1. Al3Na7O8 in No. 2: HSE06 calculated minimum direct energy gap 4.54 eV, calculated SOC-corrected band gap 4.51 eV
2. CaAs2O6 in No. 15: r²SCAN calculated minimum direct energy gap 3.71 eV
3. thallium(I) oxalate (Tl2C2O4) in No. 14: HSE06 calculated minimum direct energy gap 4.19 eV, calculated SOC-corrected band gap 3.98 eV, calculated smallest same-k valence-to-conduction gap with SOC 4.08 eV
4. thallium molybdate (Tl2MoO4) in No. 5: HSE06 calculated minimum direct energy gap 4.30 eV, calculated SOC-corrected band gap 3.94 eV, calculated smallest same-k valence-to-conduction gap with SOC 4.15 eV
5. LiTlRuCl6 in P312: HSE06 calculated minimum direct energy gap 1.51 eV
6. C13H14O6 in No. 2: r²SCAN+rVV10 calculated minimum direct energy gap 3.59 eV
7. V5NaS8 in No. 8: HSE06 calculated minimum direct energy gap 1.28 eV
8. Na2Ni3Cl8 in R-3m: HSE06 calculated minimum direct energy gap 4.38 eV
9. Al2MnTe4 in No. 121: GW (G₀W₀@r²SCAN) calculated minimum direct energy gap 2.62 eV, calculated SOC-corrected band gap 2.21 eV, Z_VBM 0.76, renormalisation factor Z at the conduction-band minimum 0.74
10. RbBa2IrO4 in I4/mmm: r²SCAN calculated minimum direct energy gap 0.70 eV, calculated SOC-corrected band gap 0.67 eV
11. Ta2NiCa2O8 in No. 15: HSE06 calculated minimum direct energy gap 5.15 eV, calculated SOC-corrected band gap 4.78 eV
12. LiPrW2O8 in P-1: r²SCAN (remark: 4f levels left out) calculated minimum direct energy gap 4.07 eV, calculated SOC-corrected band gap 3.91 eV, calculated smallest same-k valence-to-conduction gap with SOC 4.01 eV
13. C12H17Cl2N2O3Re in No. 1: r²SCAN+rVV10 calculated minimum direct energy gap 1.40 eV, calculated SOC-corrected band gap 1.41 eV
14. CuPS in No. 62: HSE06 calculated minimum direct energy gap 0.73 eV, calculated SOC-corrected band gap 0.54 eV, calculated smallest same-k valence-to-conduction gap with SOC 0.73 eV
15. AlIrMnV in No. 216: HSE06 calculated minimum direct energy gap 0.98 eV, calculated SOC-corrected band gap 0.49 eV, calculated smallest same-k valence-to-conduction gap with SOC 0.92 eV
16. VNbPbO6 in No. 143: r²SCAN calculated minimum direct energy gap 2.33 eV, calculated SOC-corrected band gap 2.04 eV
17. Eu3AsBr3 in No. 221: HSE06 calculated minimum direct energy gap 0.77 eV
18. C14H10ClN3O3S in No. 2: HSE06 calculated minimum direct energy gap 2.94 eV, calculated SOC-corrected band gap 2.93 eV
19. SnCaS2 in No. 11: HSE06 calculated minimum direct energy gap 0.85 eV, calculated SOC-corrected band gap 0.81 eV, calculated smallest same-k valence-to-conduction gap with SOC 0.82 eV
20. Zr3La4O12 in No. 2: HSE06 calculated minimum direct energy gap 5.57 eV, calculated SOC-corrected band gap 5.47 eV
21. Ge2BrCl3 in No. 12: HSE06 calculated minimum direct energy gap 3.43 eV, calculated SOC-corrected band gap 3.42 eV
22. InTl2RbBr4 in No. 10: HSE06 calculated minimum direct energy gap 2.52 eV, calculated SOC-corrected band gap 2.35 eV, calculated smallest same-k valence-to-conduction gap with SOC 2.35 eV
23. Ca6AsP2Br3 in C2/m: HSE06 calculated minimum direct energy gap 2.53 eV, calculated SOC-corrected band gap 2.20 eV
24. Cs4B2O5 in No. 8: HSE06 calculated minimum direct energy gap 4.08 eV, calculated SOC-corrected band gap 4.04 eV
25. FeNiO3 in No. 146: HSE06 calculated minimum direct energy gap 1.67 eV
26. NpZnYO6 in No. 163: HSE06 calculated minimum direct energy gap 2.87 eV, calculated SOC-corrected band gap 2.56 eV, calculated smallest same-k valence-to-conduction gap with SOC 2.59 eV
27. Ba4SiSb4 in No. 137: HSE06 calculated minimum direct energy gap 0.54 eV, calculated SOC-corrected band gap 0.35 eV, calculated smallest same-k valence-to-conduction gap with SOC 0.39 eV
28. AlMgCe3S7 in No. 173: HSE06 calculated minimum direct energy gap 3.44 eV
29. InGe2NbO8 in No. 119: HSE06 calculated minimum direct energy gap 4.69 eV, calculated SOC-corrected band gap 4.69 eV
30. Np3PbK2S8 in No. 160: HSE06 calculated minimum direct energy gap 2.27 eV
31. KV4P7O24 in No. 2: r²SCAN+U calculated minimum direct energy gap 1.60 eV
32. MgK2Te2 in No. 72: HSE06 calculated minimum direct energy gap 3.41 eV, calculated SOC-corrected band gap 3.16 eV, calculated smallest same-k valence-to-conduction gap with SOC 3.16 eV